{"compound": "NdInOSe2", "space_group": "P4/nmm", "system": "at 3 GPa", "method": "DFT (PBEsol)", "mean atomic volume [A^3/atom]": 20.2}
{"compound": "Rb1 Sc1 Te2", "space_group": "P6₃/mmc, #194", "method": "DFT (PBEsol)", "computed E_gap [eV]": 0.74}
{"compound": "ordered CdS₀.₈Se₀.₂", "space_group": "R3m, #160", "method": "DFT-LDA", "mean atomic volume [A^3/atom]": 25.0}
{"compound": "In2AlP2As", "space_group": "P3m1", "system": "+0.5% biaxial strain in the (0001) plane", "method": "r2SCAN meta-GGA", "computed E_gap [eV]": 1.44}
{"compound": "C3 Nb2 W1", "space_group": "Amm2, #38", "system": "using the WMo₂C₃ cell parameters", "method": "HSE12s", "computed E_gap [eV]": 0.00}
{"compound": "Rb2Cu2SSe", "space_group": "Amm2", "method": "DFT-LDA", "computed E_gap [eV]": 1.41}
{"compound": "Ag1 Cu1 Ge1 S3 Se1 Sr1", "space_group": "P1, #1", "system": "2 GPa", "method": "HSE06 hybrid DFT", "remark": "without LO-TO splitting", "highest phonon wavenumber at q = 0 (without LO–TO splitting) [cm-1]": 414}
{"compound": "Al1 B2 N3", "space_group": "P3m1, #156", "method": "DFT (PBEsol)", "lowest zone-center optical phonon frequency (negative if imaginary) [cm-1]": 233.5, "average κ_L at 300 K [W/(m K)]": 122.7, "phonon thermal conductivity κ_ph in the plane normal to c at 300 K [W/(m K)]": 139.6, "lattice thermal conductivity in the c direction at 300 K [W/(m K)]": 88.91, "κ_l,avg (300 K, no isotope scattering) [W/(m K)]": 131.5}